With DFT-PBE, we obtain for a sheet of NbWS4 (Pm) (1 layer) a WF of 5.76 eV.
With DFT-PBE, we obtain for a (110) film of Au2Al (about 9 Å thick, with Be for the outermost Al) a WF of 4.91 eV.